First-principles data

Calculations on a sheet of α-TiCl3 (R-3) (2 layers) with rev-vdW-DF2 yield a density of states within about 0.2 eV of the Fermi level of 0.688 states/eV per atom, a spin polarisation near the Fermi level of 99.91 % and a largest spin moment on one atom of 0.835 μB.
Calculations on rhombohedral aluminum antimonide (R$\bar{3}$m, #166) with PBE+D3(BJ) yield a density of states within about 0.2 eV of the Fermi level of 0.430 states/eV per atom and a mean Fermi velocity of 11.13 10⁵ m/s.